Simulation summary

Formula; Symmetry; Case; Functional; Remark; Isotropic ¹⁷O hyperfine constant A_iso [MHz]; Anisotropic ¹⁷O hyperfine coupling constant b (A∥ = a + 2b) [MHz]; ¹⁷O CQ [MHz]; net unpaired spin inside the atomic Voronoi polyhedron [electrons]
monoclinic HfO2; P2_1/c; Ca replacing Hf, charge -1, spin 1/2, about C1 symmetry, nucleus: O with 2 Hf at 1.96 to 2.04 Å and 1 Ca at 2.20 Å, 2.93 Å from the atom with the most spin; DD-PBE0 on HSE06 geometries; this charge is never the stable one; -3.69; -3.26; 1.63; 0.018